DFT results

Q: What does hybrid DFT (HSE06) give for neutral nitrogen at an interstitial site (N_i) in rhombohedral ordered Ba0.5Ca0.5 in R-3m (supercell of 32 atoms)?
A: The electronic density of states near the Fermi level (within about 0.4 eV) is 1.115 states/eV per atom.

Task: estimate the vdW-DF-cx result for Pb4ZnCdSn2Te8 in I4/mmm (remark: doubtful).
Answer: electronic density of states near the Fermi level (within about 0.4 eV) 0.212 states/eV per atom

Q: What does DFT (r2SCAN) give for a gallium substitutional on platinum (Ga_Pt) (site 2 of 2) in tetragonal NiPdPt2Fe6 in P4mm (x_Ga = 25%)?
A: The electronic density of states near the Fermi level (within about 0.4 eV) is 0.679 states/eV per atom, the spin polarisation in the vicinity of the Fermi level is -59.70 %, the total magnetization of the cell is 38.47 μB and the largest atomic spin magnetic moment is 3.178 μB.

Task: estimate the HSE12s result for a neutral vacancy on the silicon sublattice (V_Si) (site 2 of 3) in tetragonal GaRh3La2Si4 in P-4m2 (supercell of 30 atoms).
Answer: electronic density of states near the Fermi level (within about 0.4 eV) 0.425 states/eV per atom

Q: What does DFT (PBEsol) give for a neutral Pt vacancy (site 4 of 4) in Ca2HfPt7P3 in I-4m2 (26-atom cell)?
A: The electronic density of states near the Fermi level (within about 0.4 eV) is 0.328 states/eV per atom.

Q: What does r2SCAN+SOC give for Hf substituting for Zr in Sc3ZrGe2C2 in P3m1 (1 in 4)?
A: The electronic density of states near the Fermi level (within about 0.4 eV) is 0.263 states/eV per atom.

Task: estimate the optB88-vdW result for a titanium substitutional on zirconium (Ti_Zr) in hexagonal ordered Hf0.5Zr0.5As0.5P0.5 in P63mc (1 out of 8).
Answer: electronic density of states near the Fermi level (within about 0.4 eV) 0.294 states/eV per atom

Task: estimate the HSE03 result for orthorhombic RuCu7V in Imm2.
Answer: electronic density of states near the Fermi level (within about 0.4 eV) 0.365 states/eV per atom